First-principles data

Task: estimate the r²SCAN ΔSCF on r²SCAN+rVV10 geometries result for a C atom (in CO; bonded to O, and to 3 W of the surface) of reacted Mo(CO)6 (split into C5MoO5 (on O) and CO (on W)) on W(110), with half a layer of O in threefold hollows (2×1) (coverage 0.88 per nm²) (remark: its lab check passed, but had no case like this; other products may be lower).
Answer: C 1s core-level binding energy relative to EF (calibrated against one experimental peak) 285.14 eV

Task: estimate the LDA on r²SCAN+rVV10 geometries result for a short-circuited W(110)/wurtzite AlN(0001)/W(110) capacitor (8 cation planes thick, bcc W strained to fit the film, abrupt single-domain model, polarized from bottom to top, with one N vacancy in the layer of cation plane 7 from the bottom, one per 42 Å², neutral cell) (remark: not checked against measurements).
Answer: uncorrected vacancy formation energy referenced to N2 at 0 K 5.09 eV

Task: estimate the RPBE result for vanadium disilicide in P6222 (C40-type structure, fully relaxed shear deformation in the (0001)[01-10] system) (remark: not checked against measurements).
Answer: shear strain (engineering) at peak stress 21 %

Q: What does HSE06 on r²SCAN geometries give for MgZnO2 (Pmc21) with Ga on 6.25% of the Zn sites (1.3×10²¹ cm⁻³) (ordered alloy, periodic array of neutral dopants, at the undoped r2SCAN lattice, no spin-orbit coupling) (remark: this method missed its lab check)?
A: The calculated doping-induced change in the separation of the host-like conduction and valence band edges is -0.213 eV.

Task: estimate the r²SCAN molecular dynamics result for one impact of a neutral 50 eV Ar atom on bare Ge(100), with buckled dimers (p(2×2)) (incident along the normal, on a line that passes 0.78 Å from Ge 3.0 Å below the top and 1.28 Å from Ge 4.4 Å below the top, slab at 0 K, depths below the host's highest atom, negative above it) (remark: one trajectory, not a mean).
Answer: potential energy change ΔV at 26.7 fs along the trajectory 16.44 eV, potential energy change ΔV at 30 fs along the trajectory 24.04 eV, potential energy change ΔV at 89.8 fs along the trajectory 18.61 eV, potential energy change ΔV at 218.1 fs along the trajectory 31.04 eV, potential energy change ΔV at 419.1 fs along the trajectory 24.57 eV and potential energy change ΔV at 608.1 fs along the trajectory 20.79 eV

Task: estimate the DFT (r2SCAN) result for Ba on Al's site in Ga3AlP4 in P-43m (an ordered alloy) (remark: this charge state isn't settled).
Answer: barium Bader net charge at a total defect charge of +2 1.37 e and barium Bader net charge at a total defect charge of +1 1.28 e

Task: estimate the DFT (r2SCAN) result for nickel trialuminide in Pnma (Fe3C type, c < a < b setting, pulled along [100] with all other stress components zero).
Answer: true axial stress σt under 1% tensile strain 1.72 GPa, true axial stress σt under 2.5% tensile strain 4.32 GPa, true axial stress σt under 5% tensile strain 8.25 GPa, true axial stress σt under 7.5% tensile strain 11.4 GPa, true axial stress σt under 10% tensile strain 13.0 GPa and true axial stress σt under 12.5% tensile strain 13.3 GPa

Task: estimate the r²SCAN+rVV10 result for an F atom (in ClF, which has no bond to the surface; bonded to Cl) of reacted ClF3 (split into ClF (with no bond to the surface), CH3F (with CH3 from the slab, with no bond to the surface) and F (on Si)) on Si(111) with CH3 chemisorbed on all top-layer Si atoms, one per atom (θ = 0.87 nm⁻²) (remark: other products may be lower).
Answer: d_F-Cl 1.66 Å and z coordinate relative to the highest non-hydrogen atom of the slab without adsorbate 2.8 Å

Q: What does r²SCAN ΔSCF on HSE06 geometries give for an O atom (bonded to 2 Si at 1.62 to 1.68 Å with an angle of 161°; 3.4 Å from the defect's centre; 1.8 Å into the amorphous SiO2 from the interface) at a Ge dangling bond (backed by two Ge and one Si) (charge -1; 0.1 Å into the Si0.25Ge0.75 from the interface) in a stack of SiO2 on relaxed Si0.25Ge0.75(001) (remark: atoms' shifts narrowly missed their lab check; one small model of the interface; the alloy is an ordered stand-in)?
A: The ΔEB(O 1s) referenced to the average line position inside the a-SiO2 layer without the defect is -1.19 eV.

Task: estimate the r²SCAN-D4/SMD//B3LYP-D4 result for the reaction in which H2O2 oxidizes the Si-Si bond of the silicon model cluster Si(SiH3)(OH)2-SiH3 in water (6 extra explicit H2O, [etchant] = 1 M, multistep oxidation pathway) (remark: this method missed its lab check; in ωB97M-V/SMD it lies below a neighboring minimum, so is no barrier from that side).
Answer: G_rel of the Si–O bond-forming, H-transfer transition state TS1 (25 °C, zero at separated reactants) 54.5 kJ mol⁻¹

Q: What does ωB97M-V/SMD//B3LYP-D4 give for the aqueous cleavage of the Ge-Si bond of Ge(SiH3)(OH)2-SiH3 (a cluster model of SiGe) by OH⁻ (2 further explicit waters, etchant at 1 mol/L, associative path) (remark: this method missed its lab check)?
A: The ΔE_elec of the product complex vs. separated reactants is -78.1 kJ mol⁻¹.

Task: estimate the PBEsol ΔSCF on r²SCAN+rVV10 geometries result for a C atom (bonded to 3 H and C; one of 8 alike) of intact adsorbed Ta(NtBu)(NEt2)3 on bare (001) surface of C54-TiSi2 (θ = 0.64 nm⁻²) (remark: its lab check passed, but had no case like this; the thin slab distorts; the surface is metastable, as it has a lower form; partly dissociated, with a bond stretched by over 18%; at best metastable, as a reacted form is lower; a bond of the surface opens; the hole is probably overscreened in this small cell; a charge-transfer final state, so the main line may lie higher).
Answer: C 1s core-level binding energy relative to EF (calibrated against one experimental peak) 285.57 eV

Q: What does DFT (r2SCAN) give for interstitial Ni at the Si core of the Frank partial of vacancy type in SiC in P63mc (4H polytype, Burgers vector 1/4[0001], line along ⟨11-20⟩, fault plane (0001), lowest core structure found, one defect per 12.3 Å of line)?
A: The nearest-neighbor distance of Ni in bulk, q = 0 is 1.98 Å, the Löwdin partial charge of Ni in the bulk for the 0 charge state is 0.68 e and the relaxation volume in the bulk, charge state 0 is 8.6 Å³.

Q: What does r²SCAN+rVV10 give for monoclinic ZrO2, space group P21/c, anion-doped with carbon (3.12% of anion sites) and containing 3.12% compensating oxygen vacancies (supercell of Zr32C2O60, σij = 0 for all components) (remark: not checked against measurements)?
A: The smallest of the three pseudocubic lattice parameters is 5.160 Å, the intermediate-length cell edge in the pseudocubic setting is 5.215 Å and the max(apc, bpc, cpc) is 5.339 Å.

Q: What does r²SCAN on HSE06 geometries give for Ge substituting for Zr adjacent to an O vacancy in m-zirconia (charge -1, spin 1/2, on the O site with 3 Zr at a mean 2.09 Å, about C1 symmetry, nucleus: Ge with 2 O at 1.88 to 1.93 Å, part of the defect and with the most spin)?
A: The e²qQ/h of ⁷³Ge is -46.5 MHz and the Voronoi atomic spin population ρ is 0.436 electrons.

Q: What does DFT (PBEsol) give for the band of the bend of OH bonded to Si (mixed with the Si-O stretch of OH bonded to Si; motion of the slab's own bonds; 2 modes per cell) at the reacting site before the step O-H* + SiMe2(NMe2)2 → O-SiMe(NMe2)2* + CH4 on α-cristobalite SiO2(101) with 4.9 single silanols per nm² (1.6 nm² cell) (remark: not checked against measurements)?
A: The IR band intensity per simulation cell (electric field along the surface normal) is 30 km/mol.

Q: What does hybrid DFT (HSE06) give for C substituting for O adjacent to Si substituting for Al in alpha-alumina in R-3c (charge +1, spin 1, about C1 symmetry, nucleus: O with 4 Al at 1.85 to 2.03 Å, 2.58 Å from the atom with the most spin)?
A: The l = 1 component of the spin population in the atom's PAW sphere is 0.055 electrons.

Task: estimate the r²SCAN-D4//ωB97X-D3(BJ) result for the reactant complex of the gas-phase abstraction Ru(cod)(CO)3 + H → Ru(cyclo[CH2CH2CHCHCH2CHCHCH])(CO)3 + H2 (doublet; cod: 1,5-cyclooctadiene) (remark: not checked against measurements).
Answer: H_rel (298 K, separated reactants as zero) -107.3 kJ mol⁻¹

Task: estimate the hybrid DFT (HSE06) result for F on O's site next to Sr on La's site in hexagonal La2O3 in P-3m1 (charge +1, spin 1/2, on the O site with 6 La at a mean 2.73 Å, about C1 symmetry, nucleus: Sr with 6 O at 2.38 to 2.83 Å and 1 F at 2.82 Å, part of the defect, 2.83 Å from the atom with the most spin) (remark: a lower, rearranged state exists).
Answer: ⁸⁷Sr quadrupolar coupling constant CQ 54.1 MHz, asymmetry parameter of the electric-field-gradient (EFG) tensor 0.19, Voronoi atomic spin population ρ 0.000 electrons, spin-up minus spin-down s occupation in the atom's PAW sphere -0.003 electrons, l = 1 component of the spin population in the atom's PAW sphere 0.001 electrons and d contribution to the site's PAW-sphere spin magnetisation -0.001 electrons

Q: What does DD-r²SCAN give for Al on Zn's site next to a vacancy of Ga in InGaZnO4 in P2/m (with its cations ordered, net spin 1 μB at charge +1 and 0 μB at charge 0) (remark: one charge is never the lowest (negative U); from an extrapolated curve; such barriers missed their lab check, and real ones can be far lower)?
A: The classical hole-capture energy barrier from the crossing of the configuration-coordinate curves, initial charge 0 is 0.12 eV.

Task: estimate the HISS + one-dimensional multiphonon theory with HSE06 coupling result for W substituting for Hf adjacent to H at an interstitial site in baddeleyite-type hafnium oxide (spin state with total moment 2 μB for defect charge -1 and 1 μB for defect charge -2, metastable form of the defect at charge -1) (remark: such values missed their lab check badly, and real capture can be far faster).
Answer: electron capture cross section by direct multiphonon emission at 300 K for the defect in charge state -1 3.2e-18 cm²

Q: What does DFT (PBEsol) give for Zr segregant at the Ti-terminated Al(111)/TiN(111) coincidence interface (one solute per 0.90 nm² of interface, lattice-matched at 13:12 surface cells with a 16.1° twist, mismatch strain of -1.7% and -1.7% taken up by TiN) (remark: not checked against measurements; an idealized interface, with no sites tried inside the TiN; may depend on the cell's size)?
A: The min E_seg vs. substitutional solute in bulk Al (E_seg < 0: segregation favored) is -0.37 eV.

Task: estimate the r²SCAN+rVV10 result for OH on S's site in free-standing monolayer WSSe (Janus 2H) (remark: not checked against measurements).
Answer: formation energy when neutral (from O2 gas, H2 gas and α-S) 0.08 eV

Task: estimate the DFT (r2SCAN) result for GaSb in F-43m (in tension along [221], other stresses relaxed) (remark: on a coarse k-mesh that may miss the band edges).
Answer: band gap at the r2SCAN maximum stress 0.00 eV

Q: What does DFT (r2SCAN) give for interstitial O next to a vacancy of Al in ScAl in Pm-3m (remark: not checked against measurements)?
A: The relative formation energy of O (most stable site = 0) under extreme Sc-rich conditions, at which a native defect forms at no energy cost is 0.00 eV, the relative formation energy of O (most stable site = 0) under extreme Al-rich conditions, at which a native defect forms at no energy cost is 0.84 eV and the formation energy relative to the most stable O site, at the midpoint of the chemical potential range is 0.37 eV.

Task: estimate the r²SCAN+rVV10 result for the band of the Hf-N stretch of N bonded to two C and Hf (mixed with the rock of CH3 bonded to C; 2 modes per cell) at the reacting site after the step Si-H* + Hf(NEtMe)4 → Si-Hf(NEtMe)3* + HNEtMe on dimerized 2×1 (100) surface of Si0.5Ge0.5 with one hydrogen atom chemisorbed on each dimer atom (A_cell = 1.2 nm²) (remark: one random arrangement of the alloy; the product may have lower forms).
Answer: harmonic wavenumber of the lowest mode in the band 572 cm-1 and highest harmonic frequency in the band 590 cm-1

Q: What does HSE06 ΔSCF on r²SCAN+rVV10 geometries give for an F atom (in CHF; bonded to C) of reacted CHF3 (split into CHF (on N) and 2 × F (on Si)) on clean β-Si3N4(0001) slab (θ = 0.67 nm⁻²) (remark: its lab check passed, but had no case like this; the surface is metastable, as it has a lower form; other products may be lower; less sure, as electrons probably drifted into a level that the hole pulls down)?
A: The F 1s BE (vs. E_vac of the adsorbate-free surface, one-point calibration to experiment) is 693.90 eV.

Task: estimate the optB86b-vdW on r²SCAN geometries result for Na substituting for Ti in dititanium nitride in P42/mnm (chemical-potential range limited by precipitation of the pure elements or by vacancies forming spontaneously, without other compounds as competing phases) (remark: not checked against measurements).
Answer: solution energy of Na under Ti-rich conditions, relative to bulk Na 3.78 eV and solution energy of Na under N-rich conditions, relative to bulk Na 1.60 eV

Q: What does HSE06 on r²SCAN+rVV10 geometries give for a bilayer of GaSe-type GaInS2 (S-Ga-In-S from the bottom) in AbbA BccB stacking (bottom-up stacking notation, uppercase anions) (remark: not checked against measurements)?
A: The energy of the top of the valence band measured from the vacuum level on the upper side, at 0.21 of the distance from Γ to K is -6.980 eV, the contribution of layer 1 from the bottom to the valence band maximum is 24 %, the contribution of layer 2 from the bottom to the valence band maximum is 76 %, the energy of the conduction band bottom at the zone centre with the top-side vacuum level set to zero is -4.653 eV, the layer-projected weight of the conduction band minimum (CBM) on layer 1 from the bottom is 86 % and the layer-projected weight of the conduction band minimum (CBM) on layer 2 from the bottom is 14 %.

Q: What does CCSD(T) with measured sublimation enthalpies give for the reaction MoCp2Cl2(g) + SiH4(g) → Mo(s) + 2 CpH(g) + SiCl2(g) + H2(g)?
A: The ΔH(298 K) of reaction is 0.77 eV.

Q: What does optB88-vdW//rev-vdW-DF2 give for the reaction SiFCH3* → CH3* + SiF* on Si-terminated HfSi(210) (axes b < c < a) (remark: the same calculation in rev-vdW-DF2 missed its lab check)?
A: The intrinsic activation energy of the surface step, from the adsorbed reactant is 1.36 eV.

Q: What does rev-vdW-DF2//r²SCAN+rVV10 give for the reaction Zr* + F* + SiBr4(g) → ZrBr* + SiFBr3(g) at a top Zr atom (originally bonded to 6 F) on amorphous ZrF4 (1.39 nm² cell) (remark: not checked against measurements; one site of one small amorphous model)?
A: The reaction energy for uptake of the ligand is -0.21 eV.